DFT results

Q: What does DFT (LDA) give for Mn at the Σ11 (332)[1-10] STGB of Cu (fcc) (substituting for Cu, 3.34 solute atoms per nm²)?
A: The local magnetic moment on the Mn solute is 3.39 μ_B.

Task: estimate the DFT (r2SCAN) result for Mn replacing Ni at a (110) twin boundary in NiSi (MnP-type) (1.47 solute atoms per nm²) (remark: the functionals differ on the solute's moment).
Answer: local magnetic moment on the Mn solute 2.02 μ_B

Task: estimate the DFT-PBEsol result for Mn at the Σ9 (221)[1-10] symmetric tilt boundary in face-centred cubic Ir (substituting for Ir, 2.25 solute atoms per nm²).
Answer: local magnetic moment on the Mn solute 2.74 μ_B

Q: What does DFT-PBEsol give for Mn at the (11-21)[1-100] symmetric tilt grain boundary in hcp Ru (substituting for Ru, 4.77 solute atoms per nm²)?
A: The local magnetic moment on the Mn solute is 2.17 μ_B.